Computed values

Calculations on a Hf atom (in F5H5HfN3W; bonded to 3 N and F, and to 3 N of the surface) of the adsorbed product of the step Hf-N-H* + WF6 → Hf-N-WF5* + HF (earlier: HfCl4 binds at N-H and loses Cl as HCl, then NH3 replaces the grafted group's Cl with NH2, releasing HCl (three times)) on β-Si<sub>3</sub>N<sub>4</sub>(0001) surface with 6.0 NH<sub>2</sub> and 6.0 NH groups per nm² (0.67 nm⁻² coverage) with r2SCAN on r2SCAN+rVV10 geometries (remark: the product may have lower forms) yield a Bader charge of Hf (ground state) of 2.52 e, a Bader charge of Hf (with the core hole, counting its charge) of 2.56 e and an adsorbate's gain of Bader electrons with the core hole (which overstates the charge transfer) of 0.47.
With ωB97M-V//r2SCAN+rVV10, we obtain for the reaction O-H* + Ru(tmm)(CO)3 → O-Ru(CO)3(tmm·H)* (Ru(tmm)(CO)3 = tricarbonyl(trimethylenemethane)ruthenium) at a full inhibitor layer of ethanol (bound by EtOH + OH* → C2H5O* + H2O; 4.1 per nm²), less one molecule per cell, on non-crystalline TiO<sub>2</sub> with 4.1 surface OH groups per square nanometer (1.46 nm² supercell) (remark: not checked against measurements; one patch of a glass that a learned potential made) a transition-state energy (relative to the separated reactants) of 1.08 eV, an activation barrier (from the adsorbed state) of 1.78 eV and a reaction energy (from the separated reactants to the adsorbed products) of -0.56 eV.
With a collision-limit estimate on r2SCAN-D4//PBE0-D3(BJ), we obtain for the gas-phase reaction NbF5(PMe3) → NbF5 + PMe3 (remark: not checked against measurements) a log10 of an upper bound on the high-pressure rate constant in s⁻¹ (200 °C) of 5.3, a log10 of an upper bound on the high-pressure rate constant in s⁻¹ (300 °C) of 7.4 and a log10 of an upper bound on the high-pressure rate constant in s⁻¹ (400 °C) of 8.8.
Calculations on an O atom (bonded to 2 In and 1 Ga at 1.84 to 2.18 Å) in amorphous indium gallium oxide with an atomic In:Ga ratio of 3:1 (defect-free, melt-quenched sample 3) with r2SCAN with semicore states (remark: such values missed their lab check; a learned potential made the glass) yield a quadrupole coupling C_Q of ¹⁷O of 4.59 MHz.
Calculations on the reaction CH3CH2OH* → CH3CHOH* + H* on Mo(110) precovered with 1.8 CH2CHCHCH2 per nm² (1.12 nm² cell) with harmonic transition-state theory on optB88-vdW//rev-vdW-DF2 (remark: the same calculation in rev-vdW-DF2 missed its lab check on clean surfaces' barriers; any barrier to entering the layer is left out) yield a log10 of the reaction probability per collision from the gas (300 °C, if the layer doesn't block it) of -2.0.
Calculations on an interstitial O atom in 4H-silicon carbide (4H polytype, charge +1, spin 1/2, about Cs symmetry, nucleus: Si with 4 C at 1.81 to 1.87 Å, 1.81 Å from the atom with the most spin, mean of 2 alike) with hybrid DFT (HSE06) (remark: the isotropic part lacks core polarization) yield a principal ²⁹Si hyperfine value (smallest in size) of 32.3 MHz, a principal ²⁹Si hyperfine value (middle in size) of 33.2 MHz and a principal ²⁹Si hyperfine value (largest in size) of 36.6 MHz.
Calculations on the process SiBr(g) + e⁻ → Si⁺(g) + Br(g) + 2e⁻ with CCSD(T)//ωB97X-D3(BJ) (remark: not checked against measurements) yield a thermochemical threshold energy at 0 K of 11.78 eV.
With optB88-vdW//rev-vdW-DF2, we obtain for the elementary step TiBr<sub>3</sub>* → TiBr<sub>2</sub>* + Br* on the Si-terminated (210) surface of TiSi (cell with b < c < a) (remark: this method puts whole depositions too far uphill) a reaction energy (each species adsorbed separately) of 0.43 eV.
Calculations on the reaction C4H9S* → C4H8 + S* + H* at a full inhibitor layer of butanethiol (bound by BuSH + OH* → C4H9S* + H2O; 4.1 per nm²) on amorphous WO3 with 4.1 OH per nm² (a model of tungsten's native oxide) (1.46 nm² cell) with transition-state theory on rev-vdW-DF2//r2SCAN+rVV10 (remark: r2SCAN+rVV10 missed its lab check on layers' densities and losses; one patch of a glass that a learned potential made) yield a Arrhenius activation energy of the forward reaction (250 °C) of 1.54 eV, a log10 of the rate constant of the forward reaction in s⁻¹ (250 °C) of -2.1 and a log10 of the reverse rate constant in s⁻¹ (250 °C) of 5.1.
Calculations on the reaction NH2N* → NH2* + N* on Ru(10-15) with optB88-vdW//rev-vdW-DF2 (remark: the same calculation in rev-vdW-DF2 missed its lab check) yield an activation barrier from the adsorbed reactant of 0.22 eV.
With r2SCAN with a full core hole, we obtain for an O atom (neighbours Ga at 1.83 Å (which has 5 O), Zn at 1.86 Å (4 O), Zn at 2.00 Å (5 O)) in a-In–Ga–Zn–O with cation ratio In:Ga:Zn = 1:2:1 (pristine structure from quench run 4, 1 eV line broadening, absolute energy scale set by the measured peak of ZnO) (remark: such values missed their lab check; a learned potential made the glass) an onset of the O K-edge absorption (where the cross-section reaches 0.25 Mb) of 532.23 eV, a centroid of the O K-edge absorption (over 528 to 548 eV) of 538.68 eV, a peak energy of the O K-edge absorption (1st of 3 peaks) of 534.7 eV, a peak energy of the O K-edge absorption (2nd of 3 peaks) of 536.0 eV and a peak energy of the O K-edge absorption (3rd of 3 peaks) of 539.6 eV.
Calculations on S on the Al site at the Σ3 (111)[1-10] symmetric tilt grain boundary of CsCl-type RuAl (number of solute atoms per unit GB area = 3.24 nm⁻²) with r2SCAN + Landauer transport (remark: this method missed its lab check on pure metals' clean boundaries; the functionals differ widely on the added resistance; may not be converged) yield a specific resistance added to the clean boundary's of 0.17 fΩ m², a specific resistance of 1.67 fΩ m², a mean electron reflection probability of 69.9 % and a Landauer conductance per area of 0.4181 ×10¹⁵ S/m².
With transition-state theory on r2SCAN+rVV10, we obtain for the reaction SiMe2(NMe2)2 → SiMe2(NMe2)* + NMe2* (SiMe2(NMe2)2 = bis(dimethylamino)dimethylsilane) on non-crystalline HfO<sub>2</sub> with 6.7 surface OH groups per square nanometer (A = 1.19 nm², P = 10 Pa) (remark: this method missed its lab check on sticking probabilities; one patch of a glass that a learned potential made; other bonds change too; the product can fall back, so it assumes a further step that takes 1 s; with estimated vibrations) a log10 of the net rate per site in s⁻¹, ignoring competing reactions (150 °C) of -8.6, a log10 of the net rate per site in s⁻¹, ignoring competing reactions (250 °C) of -10.3, a log10 of the net rate per site in s⁻¹, ignoring competing reactions (350 °C) of -11.6 and a log10 of the net rate per site in s⁻¹, ignoring competing reactions (450 °C) of -12.4.
Calculations on a C atom (in CO; bonded to O, and to 2 Si of the surface) of reacted CO (inserted into a surface Si-Si bond) on OH- and H-passivated Si(100)-2×1 (one of each per dimer, OH lining one side of the row and H the other) (0.85 nm⁻² coverage) with r2SCAN on r2SCAN+rVV10 geometries (remark: other products may be lower) yield a Bader charge of C (ground state) of -0.22 e.
Calculations on gaseous RuClBr2 (name: dibromochlororuthenium) with r2SCAN-D4//ωB97X-D3(BJ) (remark: not checked against measurements; a ground state's spin is unsure) yield an adiabatic ionization energy of 8.94 eV.
Calculations on a neutral Zn atom interacting with a neutral Sn atom in vacuum (lowest electronic state found, unrestricted calculation) with scalar-relativistic Hartree-Fock (remark: unlike r2SCAN's) yield a net number of unpaired spins (0.35 Å apart) of 2.
With B2GP-PLYP-D3(BJ)//ωB97X-D3(BJ), we obtain for the gas-phase dissociative electron attachment e⁻ + TaO(NH2)2 → Ta(NH2)2 + O⁻ (remark: not checked against measurements) a thermochemical threshold energy at 0 K of 6.99 eV.
Calculations on vanadium on W's site in free-standing monolayer WSe2 (2H) under 2% biaxial compression with dielectric-dependent range-separated hybrid r2SCAN (remark: depends on the cell's size; a charge is only barely stable; such values missed their lab check) yield a transition level above valence band (+1/0) of 0.06 eV, a transition level below conduction band (+1/0) of 2.61 eV and a transition level relative to the vacuum level (+1/0) of -5.64 eV.
With scalar-relativistic Hartree-Fock, we obtain for a neutral K atom interacting with a neutral Ta atom in vacuum (ΔE = E<sub>pair</sub> − ΣE_atom, lowest electronic state identified) (remark: not checked against measurements; lacks spin-orbit coupling, which matters here) an interaction energy (1 Å apart) of 151.7 eV, an interaction energy (1.1 Å apart) of 101.2 eV, an interaction energy (1.2 Å apart) of 68.58 eV, an interaction energy (1.3 Å apart) of 47.38 eV, an interaction energy (1.4 Å apart) of 33.11 eV and an interaction energy (1.5 Å apart) of 23.28 eV.
With DFT (r2SCAN), we obtain for a Zn atom (bonded to 4 O at 1.91 to 2.31 Å) in a-In–Ga–Zn–O with cation ratio In:Ga:Zn = 5:1:3 (defect-free, melt-quenched sample 4) (remark: such values missed their lab check; a learned potential made the glass) a quadrupole coupling C_Q of ⁶⁷Zn of 35.0 MHz and a field-gradient asymmetry η of 0.77.
With DFT (PBEsol), we obtain for C15 LaPt<sub>2</sub> (space group Fd-3m) (r²SCAN geometry) a product ρλ of resistivity and mean free path (constant mean free path) of 25.9 ×10⁻¹⁶ Ω m².
With transition-state theory on rev-vdW-DF2//r2SCAN+rVV10, we obtain for the reaction Mo(cht)(CO)3 → Mo(cht)(CO)2* + CO (Mo(cht)(CO)3 = tricarbonyl(cycloheptatriene)molybdenum) at a full inhibitor layer of (dimethylamino)trimethylsilane (bound by SiMe3(NMe2) + H* → SiC3H9* + C2H7N; 2.7 per nm²), less one molecule per cell, on non-crystalline Al<sub>2</sub>O<sub>3</sub> with 7.2 surface OH groups per square nanometer (A = 1.11 nm², P = 10 Pa) (remark: not checked against measurements; an unconfirmed saddle; one patch of a glass that a learned potential made; the slab has a lower form; with estimated vibrations) a Arrhenius activation energy of the reaction from the adsorbed state (250 °C) of 1.75 eV, a log10 of the rate constant of the reaction from the adsorbed state in s⁻¹ (250 °C) of -3.7, a log10 of the reverse rate constant in s⁻¹ (250 °C) of 3.6 and a log10 of the reaction probability per collision (250 °C) of -16.1.
Calculations on C36 NbZn<sub>2</sub> (r²SCAN geometry) with DFT (r2SCAN) yield a ballistic conductance per area (across the (0001) plane) of 0.251 ×10¹⁵ S/m², a ballistic conductance per area (across the (10-10) plane) of 0.237 ×10¹⁵ S/m², a ballistic conductance per area (across the (11-20) plane) of 0.241 ×10¹⁵ S/m² and a ballistic conductance per area (across the (10-11) plane) of 0.238 ×10¹⁵ S/m².
With LAK on r2SCAN geometries, we obtain for an O atom (bonded to 2 In, 1 Ga and 1 Zn at 2.05 to 2.23 Å) in a-In–Ga–Zn–O with cation ratio In:Ga:Zn = 4:1:1 (defect-free, melt-quenched sample 4) (remark: such values missed their lab check; a learned potential made the glass) a quadrupole coupling C_Q of ¹⁷O of 1.57 MHz.